Relaxed structures from a DFT study of these cases:
- a Ga vacancy with added 3 H near the interface of Al2SiO5 on GaN(0001)
- a Ga vacancy near the interface of Al2SiO5 on GaN(0001)

They can include metastable forms and reference structures, such as a clean host or a free molecule. Learned potentials proposed many of the starting structures, and made any amorphous part.

A periodic cell (Al30Ga74H7N75O76Si15, charge +2), relaxed in r2SCAN:
277
Lattice="11.4785 0 0 -0.4415 11.47 0 0.5053 -0.5656 23.5528" pbc="T T T"
N 3.617 0.922 0.043
N 10.33 7.84 0.048
N 1.04 10.136 0.031
N 0.498 1.665 0.055
N 2.722 3.958 0.104
N 8.099 5.542 0.052
N 9.423 10.869 0.06
N 4.983 6.268 0.348
Ga 8.507 0.729 0.484
Ga 5.419 1.468 0.5
Ga 7.595 3.716 0.535
Ga 10.716 3.001 0.647
Ga 9.909 6.002 0.61
Ga 6.784 6.839 0.638
Ga 3.619 7.581 0.565
Ga 5.92 9.841 0.561
Ga 2.842 10.577 0.618
Ga 2.265 2.181 0.702
Ga 4.5 4.445 0.672
Ga 1.453 5.297 0.651
Ga 0.617 8.34 0.666
Ga 8.975 9.081 0.694
Ga -0.296 11.38 0.709
N 8.503 0.687 2.467
N 5.426 1.433 2.482
N 7.624 3.735 2.507
N 5.886 9.876 2.521
N 2.315 2.186 2.624
N 10.718 2.979 2.59
N 4.527 4.481 2.627
N 1.455 5.294 2.596
N 9.854 6.037 2.56
N 6.763 6.809 2.604
N 3.645 7.569 2.567
N 0.59 8.333 2.593
N 8.978 9.098 2.612
N 2.787 10.616 2.567
N -0.314 11.373 2.626
Ga 6.753 0.185 3.169
Ga 3.672 0.925 3.208
Ga 8.94 2.462 3.17
Ga 5.875 3.204 3.177
Ga 2.751 3.982 3.227
Ga 11.166 4.762 3.218
Ga 8.088 5.506 3.181
Ga 4.977 6.287 3.188
Ga 1.896 7.059 3.249
Ga 10.297 7.816 3.227
Ga 7.198 8.608 3.206
Ga 4.12 9.359 3.191
Ga 1.029 10.115 3.246
Ga 9.381 10.896 3.214
Ga 0.548 1.693 3.253
N 6.743 0.176 5.128
N 8.944 2.46 5.126
N 5.858 3.221 5.131
N 8.077 5.517 5.134
N 4.096 9.35 5.15
N 3.651 0.928 5.161
N 0.555 1.692 5.194
N 2.759 3.984 5.174
N 11.167 4.757 5.16
N 4.976 6.29 5.159
N 1.893 7.063 5.19
N 10.289 7.828 5.172
N 7.184 8.599 5.15
N 1.009 10.119 5.188
N 9.386 10.889 5.16
Ga 6.75 6.803 5.73
Ga 11.591 -0.092 5.832
Ga 8.504 0.687 5.793
Ga 5.413 1.441 5.784
Ga 2.323 2.197 5.82
Ga 10.705 2.973 5.79
Ga 7.623 3.729 5.768
Ga 4.532 4.5 5.752
Ga 1.448 5.271 5.808
Ga 9.847 6.037 5.777
Ga 3.667 7.568 5.79
Ga 0.57 8.345 5.834
Ga 8.954 9.104 5.795
Ga 5.854 9.866 5.795
Ga 2.771 10.62 5.829
N 8.504 0.684 7.74
N 5.392 1.441 7.727
N 10.705 2.974 7.738
N 7.612 3.728 7.718
N 4.484 4.392 7.705
N 9.859 6.038 7.717
N 6.859 6.84 7.674
N 3.571 7.645 7.736
N 8.949 9.104 7.745
N 5.835 9.863 7.747
N 11.576 -0.099 7.793
N 2.303 2.192 7.782
N 1.448 5.277 7.751
N 0.563 8.363 7.784
N 2.748 10.623 7.79
H 5.971 6.563 8.083
H 4.704 5.278 8.155
H 4.217 7.012 8.204
Ga 8.111 5.501 8.323
Ga 6.73 0.19 8.359
Ga 3.643 0.925 8.42
Ga 0.523 1.687 8.401
Ga 8.949 2.464 8.381
Ga 5.858 3.199 8.383
Ga 2.716 3.977 8.416
Ga 11.162 4.752 8.366
Ga 1.845 7.059 8.424
Ga 10.276 7.828 8.375
Ga 7.189 8.629 8.388
Ga 9.363 10.875 8.428
Ga 4.077 9.38 8.463
Ga 0.992 10.139 8.486
N 8.069 5.54 10.234
N 6.709 0.217 10.281
N 8.941 2.488 10.338
N 5.809 3.25 10.31
N 11.16 4.752 10.311
N 1.877 7.059 10.343
N 10.296 7.81 10.312
N 7.144 8.572 10.316
N 3.633 0.914 10.383
N 0.494 1.684 10.361
N 2.725 3.994 10.364
N 4.064 9.309 10.399
N 9.302 10.857 10.397
N 4.915 6.256 10.456
N 0.971 10.166 10.498
Ga 2.276 2.195 10.896
Ga 7.587 3.788 10.858
Ga 9.824 6.036 10.865
Ga 6.686 6.765 10.856
Ga 5.839 9.88 10.931
Ga 8.438 0.711 10.972
Ga 5.397 1.455 10.952
Ga 10.693 3 10.978
Ga 4.492 4.51 11.036
Ga 1.427 5.296 10.967
Ga 0.567 8.325 10.976
Ga 8.909 9.024 11.017
Ga 11.474 -0.071 11.056
Ga 3.636 7.518 11.123
Ga 2.802 10.598 11.127
H 9.067 8.728 12.508
O 5.971 10.35 12.643
O 7.537 3.83 12.703
O 9.775 5.66 12.705
O 6.86 6.445 12.665
O 8.335 1.074 12.84
O 5.441 1.806 12.809
O 2.215 2.057 12.754
O 0.895 8.186 12.797
O 11.055 0.353 12.901
O 11.09 3.145 12.88
O 4.118 4.139 12.894
O 1.161 5.465 12.853
O 3.52 7.14 12.921
O 3.273 10.505 12.897
Al 7.099 2.254 13.417
Al 0.588 1.754 13.506
Al 11.13 4.82 13.48
Al 8.169 5.425 13.497
Al 3.849 2.243 13.595
Al 2.094 6.688 13.793
Al 9.48 0.159 13.899
O 8.094 10.075 14.049
Si 6.407 10.066 14.132
Si 0.501 8.844 14.227
Al 6.318 7.043 14.272
Si 4.23 4.766 14.413
O 1.29 10.236 14.446
Si 2.826 10.83 14.392
O 8.1 7.035 14.609
O 10.448 8.927 14.556
O 3.439 0.93 14.699
O 5.891 8.636 14.65
O 5.512 5.603 14.808
O 8.682 4.472 14.879
Al 8.789 8.634 14.9
O 2.884 5.496 15.047
O 7.12 2.329 15.095
O 4.07 3.262 15.122
O 1.101 7.555 15.119
O 6.444 -0.31 15.218
O 0.724 1.663 15.178
O 11.16 5.216 15.254
O 9.69 0.69 15.499
O 3.496 10.278 15.843
Si 9.724 4.724 16.004
Al 11.524 6.733 16.456
O 8.507 9.152 16.492
Al 0.96 0.748 16.559
Si 6.633 2.409 16.572
Al 5.518 -0.34 16.661
Al 3.511 2.35 16.666
O 5.248 1.515 16.849
O 10.05 3.327 16.812
O 1.714 3.467 16.844
Al 2.699 5 16.875
O 9.672 6.086 16.932
O 0.669 10.506 16.884
Al 9.434 1.347 17.026
O 6.523 3.881 17.168
O 2.594 0.93 17.283
O 1.429 6.148 17.413
Al 2.562 10.604 17.377
O 3.858 6.573 17.469
O 6.735 6.811 17.536
O 11.084 8.089 17.488
O 7.733 1.648 17.59
Al 11.674 3.211 17.623
O 3.888 3.833 17.72
O 11.26 1.373 17.877
Si 8.1 9.697 17.907
O 6.503 10.19 17.895
Si 0.328 9.377 18.018
O 9.352 -0.306 18.236
Al 8.43 6.754 18.165
Si 5.299 6.884 18.214
O 1.975 9.015 18.191
O 4.121 10.775 18.209
Al 2.433 7.292 18.381
Al 5.441 4.01 18.497
O 8.372 8.417 18.896
O 11.322 4.178 19.026
O 4.878 8.184 19.091
Al 5.279 9.882 19.134
Al 10.719 0.149 19.268
O 8.794 5.343 19.273
O 5.365 5.603 19.305
O 11.211 10.185 19.251
Al 7.562 1.925 19.45
O 9.221 2.606 19.435
Si 9.811 4.158 19.618
O 6.146 2.943 19.689
O 2.24 6.929 20.015
O 7.413 0.362 20.24
O 10.695 0.941 20.904
O 5.479 10.009 20.935
Al 5.601 6.023 21.002
O 10.23 3.889 21.244
O 1.764 -0.357 21.294
O 1.444 2.579 21.317
O 2.438 4.707 21.323
O 9.483 7.238 21.282
O 6.395 7.533 21.256
O 3.008 9.117 21.338
O 7.725 2.482 21.386
O 0.324 8.631 21.428
O 8.138 9.814 21.355
Al 9.475 2.231 21.516
O 4.6 2.404 21.463
O 0.465 6.055 21.481
Si 2.432 6.338 21.496
Si 6.876 10.792 21.458
Si 6.148 2.989 21.589
Al 0.542 4.229 21.598
O 4.104 6.717 21.59
Al 8.013 8.1 21.618
Al 4.645 8.506 21.627
Al 0.841 1 21.747
O 6.176 4.613 21.72
Al 3.096 3.158 21.807
Si 1.577 9.617 21.806
Si 10.963 7.312 21.852
H 4.075 0.382 22.575
H 8.603 5.015 22.584
H 9.922 10.235 22.593
N 7.224 -0.359 23.238
N 9.5 1.941 23.414
N 2.355 6.527 23.392
N 6.31 2.688 23.47
N 11.731 4.175 23.519
N 7.782 8.019 23.546
N 4.679 8.764 23.521

A periodic cell (Al30Ga74H7N75O76Si15, charge +2), relaxed in r2SCAN:
277
Lattice="11.4785 0 0 -0.4415 11.47 0 0.5053 -0.5656 23.5528" pbc="T T T"
N 3.595 0.927 0.023
N 4.978 6.285 0.003
N 7.248 8.615 0.023
N 1.003 10.14 0.033
N 0.475 1.669 0.052
N 2.702 3.963 0.072
N 8.083 5.559 0.065
N 10.294 7.85 0.05
N 9.391 10.881 0.067
Ga 8.468 0.733 0.487
Ga 5.389 1.495 0.491
Ga 7.58 3.738 0.533
Ga 3.636 7.541 0.527
Ga 5.86 9.845 0.541
Ga 10.693 3.01 0.631
Ga 4.505 4.507 0.569
Ga 1.421 5.294 0.614
Ga 9.891 6.008 0.591
Ga 6.716 6.841 0.601
Ga 0.593 8.338 0.646
Ga 2.823 10.56 0.578
Ga 2.248 2.193 0.678
Ga 8.95 9.091 0.699
Ga -0.322 11.386 0.707
N 8.479 0.694 2.474
N 5.402 1.453 2.474
N 7.607 3.744 2.503
N 4.517 4.504 2.541
N 3.624 7.567 2.533
N 5.855 9.891 2.513
N 2.764 10.626 2.545
N 2.301 2.197 2.607
N 10.698 2.985 2.583
N 1.435 5.296 2.567
N 9.841 6.045 2.552
N 6.732 6.818 2.569
N 0.568 8.341 2.58
N 8.957 9.108 2.62
N -0.336 11.385 2.629
Ga 6.726 0.196 3.16
Ga 3.652 0.932 3.192
Ga 0.537 1.706 3.243
Ga 8.922 2.472 3.163
Ga 5.846 3.233 3.155
Ga 2.757 4.002 3.189
Ga 11.153 4.768 3.203
Ga 8.067 5.523 3.154
Ga 4.957 6.289 3.156
Ga 1.882 7.063 3.214
Ga 10.281 7.821 3.217
Ga 7.168 8.608 3.179
Ga 4.09 9.353 3.158
Ga 1.012 10.121 3.228
Ga 9.361 10.905 3.213
N 6.724 0.193 5.125
N 8.93 2.47 5.122
N 5.844 3.242 5.11
N 2.751 4 5.142
N 8.067 5.526 5.112
N 4.956 6.303 5.125
N 7.165 8.613 5.133
N 4.077 9.366 5.123
N 3.638 0.942 5.154
N 0.547 1.704 5.19
N 11.153 4.763 5.151
N 1.862 7.067 5.16
N 10.271 7.837 5.167
N 0.995 10.128 5.179
N 9.372 10.9 5.162
Ga 6.733 6.81 5.696
Ga 3.633 7.583 5.736
Ga 11.58 -0.079 5.826
Ga 8.488 0.699 5.787
Ga 5.395 1.472 5.781
Ga 2.317 2.225 5.816
Ga 10.693 2.984 5.785
Ga 7.604 3.745 5.76
Ga 4.513 4.521 5.805
Ga 1.439 5.274 5.793
Ga 9.832 6.043 5.766
Ga 0.555 8.351 5.821
Ga 8.932 9.112 5.785
Ga 5.83 9.878 5.777
Ga 2.758 10.633 5.816
N 6.834 6.818 7.647
N 8.501 0.687 7.736
N 5.391 1.473 7.728
N 10.7 2.978 7.734
N 7.613 3.733 7.714
N 4.503 4.472 7.708
N 1.445 5.275 7.741
N 9.86 6.038 7.711
N 3.561 7.63 7.686
N 8.928 9.099 7.74
N 5.824 9.871 7.734
N 11.572 -0.091 7.789
N 2.306 2.209 7.783
N 0.56 8.368 7.777
N 2.754 10.62 7.782
H 5.94 6.425 7.936
H 4.189 6.876 7.959
Ga 6.726 0.205 8.348
Ga 8.11 5.504 8.312
Ga 3.647 0.935 8.413
Ga 0.528 1.702 8.399
Ga 8.944 2.47 8.378
Ga 5.823 3.29 8.377
Ga 2.793 4.027 8.404
Ga 11.171 4.751 8.366
Ga 1.846 7.053 8.405
Ga 10.27 7.829 8.364
Ga 7.161 8.606 8.368
Ga 4.078 9.348 8.443
Ga 9.357 10.872 8.424
Ga 0.993 10.146 8.477
H 4.798 6.112 9.532
N 8.075 5.542 10.232
N 6.712 0.215 10.268
N 8.949 2.486 10.336
N 5.816 3.258 10.323
N 11.171 4.752 10.313
N 1.892 7.051 10.332
N 10.298 7.808 10.3
N 7.137 8.557 10.297
N 3.639 0.909 10.381
N 0.499 1.688 10.359
N 2.743 4.001 10.378
N 4.067 9.288 10.386
N 9.308 10.853 10.398
N 4.92 6.235 10.537
N 0.978 10.169 10.486
Ga 5.403 1.455 10.946
Ga 2.281 2.198 10.895
Ga 7.598 3.787 10.866
Ga 9.835 6.034 10.87
Ga 6.739 6.773 10.911
Ga 5.838 9.877 10.909
Ga 8.439 0.71 10.971
Ga 10.699 3.002 10.991
Ga 1.433 5.294 10.986
Ga 0.567 8.325 10.955
Ga 8.906 9.022 11.006
Ga 11.484 -0.066 11.059
Ga 4.488 4.443 11.122
Ga 2.808 10.594 11.129
Ga 3.595 7.549 11.18
H 9.013 8.673 12.489
O 6.028 10.328 12.614
O 7.568 3.824 12.71
O 9.793 5.668 12.709
O 6.849 6.406 12.691
O 8.347 1.071 12.835
O 5.451 1.806 12.801
O 2.233 2.073 12.753
O 0.924 8.179 12.751
O 11.086 0.363 12.906
O 11.101 3.149 12.887
O 1.188 5.442 12.883
O 3.55 7.097 12.944
O 3.314 10.405 12.884
O 4.146 4.135 12.961
Al 7.11 2.249 13.417
Al 0.615 1.768 13.525
Al 11.135 4.821 13.51
Al 8.195 5.42 13.526
Al 3.861 2.216 13.626
Al 2.157 6.62 13.845
Al 9.506 0.169 13.893
O 8.139 10.076 14.036
Si 6.449 10.066 14.113
Si 0.541 8.808 14.188
Al 6.352 7.031 14.306
O 1.332 10.189 14.439
Si 2.873 10.766 14.384
Si 4.285 4.733 14.496
O 10.485 8.876 14.492
O 3.455 0.864 14.646
O 8.128 7.018 14.638
O 5.936 8.639 14.639
O 8.777 4.455 14.88
O 5.57 5.577 14.86
Al 8.834 8.615 14.88
O 7.111 2.394 15.085
O 2.955 5.488 15.136
O 1.149 7.529 15.089
O 6.468 -0.282 15.16
O 0.783 1.734 15.199
O 4.091 3.22 15.17
O 11.202 5.236 15.284
O 9.733 0.749 15.47
O 3.553 10.256 15.848
Si 9.769 4.747 16.047
Al 0.092 6.752 16.45
O 8.62 9.207 16.453
Al 1.066 0.833 16.584
Si 6.679 2.437 16.58
Al 5.607 -0.381 16.654
Al 3.639 2.395 16.79
O 5.316 1.517 16.862
O 10.107 3.369 16.891
O 0.752 10.583 16.877
Al 9.502 1.371 17.015
O 1.768 3.506 17.009
Al 2.768 5.037 16.997
O 9.694 6.11 16.966
O 6.614 3.896 17.215
O 2.692 0.976 17.312
O 1.459 6.183 17.439
O 11.149 8.15 17.412
Al 2.651 10.634 17.394
O 7.787 1.616 17.532
Al 11.713 3.242 17.745
O 3.894 6.625 17.693
O 6.709 6.802 17.716
O 4.012 3.893 17.772
O 6.526 10.133 17.764
O 11.307 1.391 17.898
Si 8.137 9.705 17.856
Si 0.382 9.428 17.974
O 9.361 -0.279 18.244
Al 8.429 6.747 18.224
O 2.018 9.062 18.197
O 4.203 10.804 18.218
Al 2.413 7.339 18.442
Si 5.322 6.92 18.507
Al 5.575 4.092 18.588
O 8.422 8.449 18.86
O 11.317 4.113 19.207
Al 5.438 10.078 19.222
O 11.239 10.191 19.22
Al 10.748 0.145 19.26
O 8.805 5.318 19.278
O 4.969 8.308 19.302
Al 7.542 1.727 19.379
O 9.16 2.551 19.472
O 5.402 5.601 19.541
O 6.213 2.836 19.647
Si 9.744 4.103 19.677
O 7.084 0.084 19.958
O 2.106 6.972 20.056
O 10.682 0.901 20.909
O 5.362 10.025 21.09
O 1.761 -0.365 21.295
O 1.417 2.563 21.289
O 10.102 3.835 21.308
O 2.344 4.717 21.293
O 9.409 7.291 21.288
O 6.372 7.492 21.342
O 8.055 9.872 21.34
O 7.658 1.959 21.352
O 4.609 2.569 21.412
Al 5.676 5.878 21.425
O 0.247 8.653 21.441
O 2.942 9.043 21.364
Al 9.435 2.146 21.526
Si 6.232 2.91 21.505
Al 0.464 4.226 21.525
O 6.668 4.468 21.521
O 0.328 6.036 21.466
Si 2.415 6.342 21.5
O 4.063 6.666 21.52
Al 4.617 8.434 21.504
Si 6.763 10.814 21.472
Al 0.834 0.989 21.746
Al 7.955 8.148 21.655
Al 3.053 3.189 21.773
Si 10.895 7.32 21.844
Si 1.531 9.598 21.805
H 4.053 0.366 22.555
H 8.565 5.005 22.597
H 9.901 10.246 22.6
N 7.187 -0.336 23.253
N 9.471 1.939 23.426
N 6.318 2.694 23.417
N 2.323 6.521 23.373
N 11.701 4.171 23.491
N 4.638 8.739 23.49

A periodic cell (Al30Ga74H7N75O76Si15, charge +2), relaxed in r2SCAN:
277
Lattice="11.4785 0 0 -0.4415 11.47 0 0.5053 -0.5656 23.5528" pbc="T T T"
N 3.618 0.931 0.04
N 8.1 5.549 0.049
N 10.329 7.848 0.045
N 1.04 10.145 0.028
N 0.499 1.673 0.053
N 2.721 3.965 0.098
N 9.423 10.877 0.06
N 4.983 6.275 0.34
Ga 8.506 0.737 0.484
Ga 5.419 1.476 0.499
Ga 7.596 3.724 0.532
Ga 10.718 3.009 0.646
Ga 1.453 5.302 0.646
Ga 9.911 6.009 0.606
Ga 6.783 6.847 0.632
Ga 3.62 7.587 0.563
Ga 5.92 9.851 0.557
Ga 2.842 10.587 0.614
Ga 2.266 2.19 0.701
Ga 4.5 4.451 0.664
Ga 0.616 8.35 0.662
Ga 8.975 9.089 0.691
Ga -0.295 11.389 0.709
N 8.503 0.695 2.468
N 5.426 1.445 2.481
N 7.625 3.743 2.502
N 5.886 9.888 2.517
N 2.317 2.197 2.623
N 10.718 2.987 2.589
N 4.529 4.49 2.615
N 1.455 5.3 2.588
N 9.856 6.046 2.555
N 6.76 6.818 2.598
N 3.644 7.577 2.564
N 0.586 8.345 2.588
N 8.976 9.107 2.61
N 2.785 10.629 2.563
N -0.314 11.384 2.627
Ga 6.752 0.197 3.169
Ga 3.672 0.937 3.21
Ga 8.941 2.471 3.17
Ga 5.875 3.218 3.18
Ga 2.756 3.995 3.231
Ga 11.167 4.77 3.216
Ga 8.089 5.512 3.173
Ga 4.975 6.29 3.186
Ga 1.89 7.066 3.237
Ga 10.295 7.825 3.225
Ga 7.196 8.617 3.2
Ga 4.118 9.37 3.18
Ga 1.029 10.125 3.244
Ga 9.381 10.905 3.214
Ga 0.552 1.704 3.255
N 6.74 0.189 5.13
N 8.944 2.468 5.125
N 5.859 3.237 5.127
N 8.08 5.523 5.123
N 4.971 6.305 5.145
N 7.181 8.612 5.144
N 4.093 9.368 5.137
N 3.652 0.942 5.165
N 0.559 1.702 5.197
N 2.759 3.999 5.169
N 11.165 4.765 5.158
N 1.878 7.07 5.174
N 10.284 7.837 5.17
N 1.009 10.129 5.188
N 9.386 10.897 5.161
Ga 6.75 6.81 5.711
Ga 11.591 -0.081 5.832
Ga 8.503 0.696 5.792
Ga 5.412 1.465 5.792
Ga 2.328 2.219 5.828
Ga 10.705 2.982 5.79
Ga 7.62 3.738 5.769
Ga 4.53 4.519 5.819
Ga 1.448 5.276 5.806
Ga 9.846 6.043 5.775
Ga 3.651 7.585 5.752
Ga 0.567 8.353 5.83
Ga 8.948 9.111 5.795
Ga 5.849 9.877 5.79
Ga 2.771 10.633 5.828
N 8.506 0.686 7.74
N 5.399 1.466 7.735
N 10.704 2.977 7.737
N 7.617 3.732 7.72
N 4.508 4.48 7.72
N 9.861 6.041 7.716
N 6.84 6.822 7.658
N 3.566 7.634 7.699
N 8.933 9.098 7.747
N 5.832 9.87 7.744
N 11.576 -0.093 7.793
N 2.31 2.209 7.789
N 1.447 5.281 7.75
N 0.562 8.369 7.781
N 2.759 10.619 7.792
H 5.945 6.426 7.94
H 4.191 6.878 7.97
Ga 8.112 5.504 8.316
Ga 6.732 0.204 8.358
Ga 3.652 0.937 8.415
Ga 0.53 1.7 8.399
Ga 8.946 2.468 8.378
Ga 5.822 3.288 8.373
Ga 2.795 4.03 8.399
Ga 11.17 4.753 8.364
Ga 1.846 7.06 8.411
Ga 10.274 7.83 8.371
Ga 7.167 8.608 8.382
Ga 9.36 10.872 8.427
Ga 4.085 9.353 8.453
Ga 0.995 10.145 8.482
H 4.791 6.122 9.521
N 8.068 5.542 10.235
N 6.714 0.214 10.279
N 8.945 2.486 10.337
N 5.814 3.255 10.319
N 11.164 4.752 10.31
N 1.885 7.06 10.339
N 10.295 7.81 10.307
N 7.136 8.564 10.314
N 3.638 0.914 10.381
N 0.495 1.685 10.36
N 2.735 4.001 10.37
N 4.067 9.297 10.396
N 9.304 10.853 10.398
N 4.912 6.241 10.527
N 0.973 10.166 10.493
Ga 5.403 1.455 10.945
Ga 2.277 2.198 10.887
Ga 7.593 3.784 10.861
Ga 9.83 6.034 10.863
Ga 6.732 6.774 10.903
Ga 5.839 9.882 10.931
Ga 8.442 0.71 10.975
Ga 10.695 3.001 10.978
Ga 1.428 5.295 10.968
Ga 0.561 8.325 10.968
Ga 8.91 9.023 11.017
Ga 11.476 -0.07 11.055
Ga 4.485 4.445 11.093
Ga 2.802 10.601 11.12
Ga 3.594 7.554 11.174
H 9.033 8.701 12.504
O 5.977 10.345 12.642
O 2.221 2.064 12.748
O 7.55 3.82 12.705
O 9.772 5.661 12.703
O 6.814 6.396 12.685
O 8.339 1.068 12.842
O 5.442 1.807 12.804
O 0.886 8.18 12.787
O 11.061 0.352 12.902
O 11.09 3.144 12.879
O 4.13 4.138 12.926
O 1.161 5.46 12.857
O 3.519 7.118 12.94
O 3.27 10.447 12.887
Al 7.103 2.249 13.416
Al 0.595 1.757 13.504
Al 11.126 4.818 13.482
Al 8.17 5.427 13.505
Al 3.851 2.227 13.605
Al 2.096 6.669 13.81
Al 9.485 0.155 13.904
Si 6.412 10.062 14.133
O 8.098 10.075 14.056
Si 0.496 8.833 14.219
Al 6.328 7.031 14.297
Si 4.235 4.756 14.45
O 1.288 10.222 14.444
Si 2.83 10.798 14.381
O 8.107 7.029 14.616
O 5.897 8.63 14.648
O 10.446 8.918 14.553
O 3.449 0.895 14.671
O 8.689 4.465 14.88
O 5.507 5.6 14.853
Al 8.788 8.626 14.905
O 7.112 2.328 15.094
O 4.061 3.244 15.138
O 2.881 5.483 15.067
O 1.099 7.546 15.115
O 6.441 -0.312 15.214
O 0.741 1.679 15.175
O 11.162 5.215 15.256
O 9.703 0.696 15.5
O 3.496 10.261 15.841
Si 9.727 4.723 16.007
Al 11.519 6.735 16.459
O 8.511 9.151 16.498
Al 0.962 0.755 16.553
Si 6.633 2.409 16.573
Al 5.515 -0.34 16.657
Al 3.512 2.364 16.7
O 10.054 3.329 16.819
O 5.248 1.516 16.856
O 1.72 3.468 16.874
Al 2.696 5.007 16.897
O 9.674 6.086 16.936
O 0.667 10.513 16.88
Al 9.437 1.348 17.027
O 6.527 3.883 17.166
O 2.599 0.931 17.276
O 1.423 6.155 17.421
Al 2.562 10.603 17.37
O 3.854 6.58 17.478
O 6.732 6.82 17.534
O 11.081 8.096 17.483
O 7.736 1.651 17.588
Al 11.673 3.213 17.639
O 3.896 3.846 17.736
O 11.265 1.376 17.88
Si 8.1 9.701 17.908
O 6.503 10.194 17.893
Si 0.324 9.384 18.014
O 9.352 -0.3 18.237
Al 8.428 6.762 18.163
Si 5.298 6.895 18.218
O 1.971 9.021 18.189
O 4.118 10.777 18.205
Al 2.429 7.302 18.386
Al 5.456 4.023 18.501
O 8.367 8.422 18.902
O 11.321 4.186 19.038
O 4.879 8.194 19.095
Al 5.28 9.892 19.134
O 11.21 10.188 19.25
Al 10.719 0.153 19.269
O 8.788 5.349 19.273
O 5.372 5.614 19.309
Al 7.565 1.927 19.448
O 9.221 2.612 19.434
Si 9.805 4.165 19.621
O 6.153 2.95 19.688
O 2.239 6.941 20.019
O 7.406 0.363 20.232
O 10.695 0.946 20.904
O 5.478 10.016 20.936
Al 5.605 6.03 21.006
O 10.224 3.897 21.247
O 1.764 -0.349 21.291
O 1.443 2.586 21.312
O 2.436 4.714 21.319
O 9.483 7.245 21.279
O 6.395 7.542 21.257
O 3.008 9.124 21.338
O 7.726 2.477 21.385
O 0.324 8.639 21.426
O 8.139 9.824 21.354
Al 9.476 2.236 21.518
O 4.601 2.415 21.457
O 0.463 6.062 21.479
Si 2.433 6.344 21.498
Si 6.874 10.799 21.457
Si 6.152 2.995 21.586
Al 0.539 4.236 21.592
O 4.105 6.722 21.59
Al 8.015 8.11 21.612
Al 4.644 8.512 21.624
Al 0.842 1.007 21.746
O 6.188 4.618 21.715
Al 3.096 3.165 21.802
Si 10.962 7.32 21.849
Si 1.576 9.625 21.804
H 4.076 0.391 22.572
H 8.605 5.021 22.581
H 9.923 10.245 22.593
N 7.224 -0.35 23.236
N 9.501 1.948 23.414
N 2.355 6.534 23.39
N 6.311 2.695 23.465
N 11.731 4.181 23.514
N 7.782 8.028 23.543
N 4.679 8.772 23.52
